First-principles data

We ran r²SCAN on the (106) surface of CuBeGaSe3 (I-42d) and found that its γ_surf is 0.49 J/m2.
We ran HSE06 on Bi3ScO6 (R-3) and found that its calculated direct gap Eg^dir is 3.58 eV and its calculated band-gap energy (incl. SOC) is 3.14 eV.
When alpha-SnTe is calculated with r2SCAN+rVV10, from the elastic constants, the polycrystalline longitudinal sound velocity is 3.29 km/s, the polycrystalline transverse sound velocity is 1.95 km/s and the θD from the elastic constants Cij is 192 K. Experiment gives SnTe (Fm-3m) a longitudinal speed of sound of 3.23 km/s (298 K) and a transverse speed of sound of 1750 m/s, or 1.75 km/s (ultrasonic pulse echo). Experiment gives SnTe (cubic, Fm-3m) a Debye temperature of 140 K.
We ran r²SCAN on OsPt4 (R-3m) and found that its theoretical density is 21.47 g cm⁻³, its ΔE vs. competing phases is 42 meV/atom, its atomisation energy per atom is 6.13 eV/atom and its DOS(EF) is 1.21 per eV per atom.